HISS gives an interface-adjacent H interstitial in the Al$_2$SiO$_5$/GaN(0001) heterostructure (2.8 Å into the amorphous Al2SiO5 from interface 2, the N face, (000-1), of GaN against Al2SiO5, bonded to 1 O at charge +1, bonded to 1 Al at charge -1) (remark: one site in one model; a metastable level in HSE06; not converged with the cell's size; the same calculation in HSE06 missed its lab check) a (0/-1) charge transition level above the VBM of GaN of 1.75 eV.
TASK gives an N vacancy near the interface of Si$_3$N$_4$ on polar GaN surfaces (1.4 Å into the GaN from interface 1, the Ga face, (0001), of GaN against Si3N4) (remark: one site in one model; the defect moves or rebonds away from this site; the same calculation in HSE06 missed its lab check) a (+1/-1) charge transition level above the VBM of GaN of 2.18 eV.